{"compound": "GaAlCl6", "space_group": "P312", "method": "r2SCAN+rVV10", "maximum zone-center phonon frequency without the nonanalytic correction [cm^-1]": 398, "frequency of the most intense Raman mode in the 120–400 cm⁻¹ range [cm^-1]": 301, "Raman efficiency of the most intense line between 120 and 400 cm⁻¹ [10⁻⁹ per cm and steradian]": 198.1, "total Raman efficiency S_tot in the 120–400 cm⁻¹ window without LO lines [10⁻⁹ per cm and steradian]": 331.8, "Raman area ratio A_peak/A_total (strongest peak within 120–400 cm⁻¹ over full spectrum) [%]": 60}
{"compound": "orthorhombic SnSO4 (tin(II) sulfate)", "space_group": "Pnma, No. 62", "method": "DFT-r2SCAN", "maximum zone-center phonon frequency without the nonanalytic correction [cm^-1]": 1247, "frequency of the most intense Raman mode in the 120–400 cm⁻¹ range [cm^-1]": 260, "Raman efficiency of the most intense line between 120 and 400 cm⁻¹ [10⁻⁹ per cm and steradian]": 113.9, "total Raman efficiency S_tot in the 120–400 cm⁻¹ window without LO lines [10⁻⁹ per cm and steradian]": 201.5, "Raman area ratio A_peak/A_total (strongest peak within 120–400 cm⁻¹ over full spectrum) [%]": 26}
{"compound": "hexagonal Li5Sr", "space_group": "P6/mmm, No. 191", "method": "DFT-r2SCAN", "maximum zone-center phonon frequency without the nonanalytic correction [cm^-1]": 349, "lowest optic-mode frequency ω_opt,min [cm^-1]": 81, "frequency ω for in-phase motion of strontium and its periodic copies [cm^-1]": 70}
{"compound": "Li6CuSi2", "space_group": "R-3m", "method": "DFT-r2SCAN", "maximum zone-center phonon frequency without the nonanalytic correction [cm^-1]": 415, "lowest optic-mode frequency ω_opt,min [cm^-1]": 101, "root mean square phonon frequency ω_rms [cm^-1]": 280}
{"compound": "tetragonal H4Re2Zr", "space_group": "I41/a, No. 88", "method": "DFT-r2SCAN", "maximum zone-center phonon frequency without the nonanalytic correction [cm^-1]": 1528, "lowest optic-mode frequency ω_opt,min [cm^-1]": -46}
{"compound": "monoclinic BrHgO3P", "space_group": "P21, No. 4", "method": "r2SCAN+rVV10", "maximum zone-center phonon frequency without the nonanalytic correction [cm^-1]": 1243, "frequency of the most intense Raman mode in the 120–400 cm⁻¹ range [cm^-1]": 224, "Raman efficiency of the most intense line between 120 and 400 cm⁻¹ [10⁻⁹ per cm and steradian]": 484.3, "total Raman efficiency S_tot in the 120–400 cm⁻¹ window without LO lines [10⁻⁹ per cm and steradian]": 746.2, "Raman area ratio A_peak/A_total (strongest peak within 120–400 cm⁻¹ over full spectrum) [%]": 30}
{"compound": "orthorhombic Ga2In2P2Rb", "space_group": "Immm, No. 71", "method": "DFT-r2SCAN", "maximum zone-center phonon frequency without the nonanalytic correction [cm^-1]": 358, "lowest optic-mode frequency ω_opt,min [cm^-1]": 32, "frequency ω for in-phase motion of rubidium and its periodic copies [cm^-1]": 43}
{"compound": "CdBr2·H2O", "space_group": "Pnma", "method": "r2SCAN+rVV10", "maximum zone-center phonon frequency without the nonanalytic correction [cm^-1]": 3649}
{"compound": "triclinic BF5Sn", "space_group": "P-1, No. 2", "method": "DFT-r2SCAN", "maximum zone-center phonon frequency without the nonanalytic correction [cm^-1]": 1114, "frequency of the most intense Raman mode in the 120–400 cm⁻¹ range [cm^-1]": 384, "Raman efficiency of the most intense line between 120 and 400 cm⁻¹ [10⁻⁹ per cm and steradian]": 28.4, "total Raman efficiency S_tot in the 120–400 cm⁻¹ window without LO lines [10⁻⁹ per cm and steradian]": 65.5, "Raman area ratio A_peak/A_total (strongest peak within 120–400 cm⁻¹ over full spectrum) [%]": 18}
{"compound": "orthorhombic Al2Cu3Y", "space_group": "Cmmm, No. 65", "method": "DFT-r2SCAN", "maximum zone-center phonon frequency without the nonanalytic correction [cm^-1]": 433, "lowest optic-mode frequency ω_opt,min [cm^-1]": 105, "frequency ω for in-phase motion of yttrium and its periodic copies [cm^-1]": 146}
{"compound": "Li2MgSiSe4", "space_group": "I-4", "method": "DFT-r2SCAN", "maximum zone-center phonon frequency without the nonanalytic correction [cm^-1]": 418, "frequency of the most intense Raman mode in the 120–400 cm⁻¹ range [cm^-1]": 223, "Raman efficiency of the most intense line between 120 and 400 cm⁻¹ [10⁻⁹ per cm and steradian]": 309.5, "total Raman efficiency S_tot in the 120–400 cm⁻¹ window without LO lines [10⁻⁹ per cm and steradian]": 736.8, "Raman area ratio A_peak/A_total (strongest peak within 120–400 cm⁻¹ over full spectrum) [%]": 36}
{"compound": "tetragonal In2SrTl2", "space_group": "I4/mmm, No. 139", "method": "DFT-r2SCAN", "maximum zone-center phonon frequency without the nonanalytic correction [cm^-1]": 167, "lowest optic-mode frequency ω_opt,min [cm^-1]": 23, "frequency ω for in-phase motion of strontium and its periodic copies [cm^-1]": 52}